Se substituting for Cl in ReCl2Br2 [Immm] (1 in 12) was studied in LDA, where its net spin magnetisation per cell equals 1.003 μ_B and its largest single-site spin moment (m_max) equals 0.810 μ_B.
The (100) surface of Cd2HgSSe2 [I-4m2] (4.3 Å film) was studied in TASK, where its ionisation energy equals 5.68 eV.
Within r2SCAN+D3(BJ)-ATM, a neutral As interstitial in ZrPdAs [P31m] (27-atom cell) is found to have an electronic DOS in a window of about ±0.4 eV centered on the Fermi energy of 0.440 states/eV per atom.
Within r²SCAN, Cu(Ga) in hexagonal Al₃Ga₂Ba₃ [P6₃/mmc, No. 194] (1 in 8) is found to have a cell length a of 5.971 Å, a unit-cell parameter c of 14.55 Å, a mean dopant-site bond length (CN = 3) of 2.474 Å and a change in average atomic volume of -0.386 %.
Within SG4, the orthorhombic Sn₂MgSb₂ (100) surface [Cmc2₁, No. 36] (9.5 Å film) is found to have a WF of 3.84 eV.
monoclinic Al₄Ga₂P₃As₃ [Cm, No. 8] was studied in r²SCAN, where its cell length a equals 20.46 Å, its lattice constant b equals 3.942 Å and its unit-cell parameter c equals 6.826 Å.
monoclinic OsNaOCl₄ [C2/m, No. 12] was studied in optB88-vdW (remark: doubtful), where its spin polarization near the Fermi level equals -3.74 % and its largest single-site spin moment (m_max) equals 0.065 μ_B.
hexagonal AlCu₆Mg [P6̄m2, No. 187] was studied in OFR2, where its electronic DOS in a window of about ±0.4 eV centered on the Fermi energy equals 0.298 states/eV per atom.
Within rev-vdW-DF2, triclinic PtSn₂NbTe₂Se₆ [P1̄, No. 2] is found to have an E_f of -0.35 eV/atom.
Within SevenNet-0 (machine-learned potential), neutral Pd(Zr) in orthorhombic PdZrSi [Pnma, No. 62] (24-atom cell, from the pure elements) is found to have a defect formation energy of 1.23 eV.
Within SG4, the trigonal Y₂SSeH₂ (112̄0) surface [P3̄m1, No. 164] (9.4 Å film) is found to have an electron affinity of 2.83 eV.
the monoclinic IrK₂Cl₂Br₄ (110) surface [C2/m, No. 12] (11.5 Å film) was studied in WC, where its electronic DOS in a window of about ±0.2 eV centered on the Fermi energy equals 0.715 states/eV per atom, its spin polarization near the Fermi level equals -71.98 % and its largest single-site spin moment (m_max) equals 0.480 μ_B.
The (10-10) surface of UCuGa [P63/mmc] (7.9 Å film) was studied in PBEsol+SOC, where its electronic DOS in a window of about ±0.2 eV centered on the Fermi energy equals 1.688 states/eV per atom, its largest single-site spin moment (m_max) equals 1.939 μ_B and its maximum on-site orbital magnetic moment (absolute value) equals 1.022 μ_B.
Hg(Ga) (9-fold site) in hexagonal Ga₄Pt₆La [P6̄m2, No. 187] (1 in 12) was studied in HSE, where its electronic DOS in a window of about ±0.4 eV centered on the Fermi energy equals 0.344 states/eV per atom.
the orthorhombic Ag₄Pd₃ (100) surface [Immm, No. 71] (7.0 Å film) was studied in r2SCAN+D3(BJ)-ATM, where its surface formation energy equals 1.61 J/m2.
Within GGA-PBEsol, Co(Ni) in orthorhombic NiZrSi₂ [Cmcm, No. 63] (1 in 8) (remark: doubtful: it relaxed to a cell whose proportions differ from the given one's by over 8%) is found to have a substitution energy of -0.06 eV.
Within HSE12s, the tetragonal WNb₂Si₂ (100) surface [P4/mbm, No. 127] (13.1 Å film) is found to have a WF of 4.49 eV.
the hexagonal ZnZr₆Sb₂ (101̄0) surface [P6̄2m, No. 189] (13.2 Å film) was studied in r2SCAN+SOC, where its electronic DOS in a window of about ±0.2 eV centered on the Fermi energy equals 0.930 states/eV per atom.
Within r2SCAN+D3(BJ), Bi(Te) (site 1 of 2) in monoclinic W₃S₄Te₂ [Cm, No. 8] (1 in 6) is found to have a net spin magnetisation per cell of 0.995 μ_B and a largest single-site spin moment (m_max) of 0.174 μ_B.
Neutral V(Se) (site 8 of 8) in trigonal ordered In₀.₃₇₅Ga₀.₆₂₅Se [P3m1, No. 156] (64-atom cell, from the pure elements) was studied in MACE-MPA-0+D3(BJ) (machine-learned potential), where its defect formation energy equals 1.97 eV.
Hf(Ta) (next to 8 W) in orthorhombic IrW₃Ta₄ [Pmmm, No. 47] (12.5% Hf) was studied in r²SCAN, where its cell length a equals 3.246 Å, its lattice constant b equals 4.561 Å, its unit-cell parameter c equals 9.051 Å, its mean dopant-site bond length (CN = 8) equals 2.822 Å and its change in average atomic volume equals 0.847 %.
Within r2SCAN+rVV10, a sheet of GaAl3N3Sb [P3m1] (2 layers) (remark: doubtful) is found to have an energy of cleavage of 0.65 J/m2.
S(Cl) in rhombohedral YOCl (1 in 8) was studied in r2SCAN+D3(BJ)-ATM (remark: doubtful: differences from other cells or methods may come from unequal k-meshes, smearings or other settings), where its largest single-site spin moment (m_max) equals 0.716 μ_B.
Within r²SCAN, neutral V(Ca) (next to 3 Au, 1 Ca and 12 Pd) in monoclinic AuPd₈Ca₃ [Cm, No. 8] (36-atom cell) is found to have a mean outward NN displacement Δr around the defect of -0.101 Å and a largest displacement of a host atom of 0.697 Å.
Within HSE, orthorhombic Al₂SrTe₄ [Cccm, No. 66] is found to have a calculated maximum bandgap in the neighbourhood of the Fermi energy of 2.271 eV and a calculated E_LUMO − E_HOMO of 2.271 eV.
the tetragonal InAuTe₂ (001) surface [I4̄2m, No. 121] (13.8 Å film) was studied in HSEsol (remark: doubtful: it includes the strain energy of another functional's geometry), where its surface formation energy equals 0.07 J/m2.
tetragonal BiSr₂F₂ [I4/mmm, No. 139] was studied in HSE, where its electronic DOS in a window of about ±0.2 eV centered on the Fermi energy equals 0.130 states/eV per atom.
Within r²SCAN, Bi substituting for Mn in CsMnCl3 [Pm-3m] (1 in 8) is found to have a calculated maximum bandgap in the neighbourhood of the Fermi energy of 2.167 eV and a calculated E_LUMO − E_HOMO of 0.000 eV.
Within GGA-PBEsol, the hexagonal Sn₃IrLa₃Ge₂ (101̄0) surface [P6̄2m, No. 189] (6.6 Å film) is found to have an electronic DOS in a window of about ±0.2 eV centered on the Fermi energy of 0.578 states/eV per atom.
Within HSE, monoclinic Bi₂Mg [C2/m, No. 12] is found to have a calculated Eg of 0.00 eV.
trigonal ordered Sn₀.₅Si₁.₅GeC [P3m1, No. 156] was studied in LDA, where its electronic DOS in a window of about ±0.4 eV centered on the Fermi energy equals 0.133 states/eV per atom.
the rhombohedral MoW₂Ta₂ (0001) surface [R3̄m, No. 166] (13.7 Å film) was studied in HSE, where its electronic DOS in a window of about ±0.2 eV centered on the Fermi energy equals 0.691 states/eV per atom.